First-principles data

## 3C-CSi (space group F-43m), lanthanum-for-carbon substitution, charge state +3, off-center La, free-carrier scattering neglected, defect concentration 1×10²⁰ cm⁻³, 300 K, RTA
r2SCAN + T-matrix and Boltzmann transport results
remark: this method missed its lab check on dopants that give free carriers; the defect's scattering is probably a little low; may not be converged in the phonon mesh
phonon frequency at 50% cumulative lattice thermal conductivity: 1.9 THz
phonon MFP at 50% thermal conductivity accumulation: 1800 nm